Computed values

| formula | space group | functional | result |
|---|---|---|---|
| Rb3Y2(AsO4)3 | C2 | r2SCAN | energy of formation -2.3 eV/atom |
| orthorhombic NbCo2 | No. 71 | vdW-DF-cx | largest atomic moment 0.91 μB; magnetisation 0.49 T; size of the spin polarisation at Fermi level 41 %; lead of parallel spins over the best other order 30 meV per magnetic atom |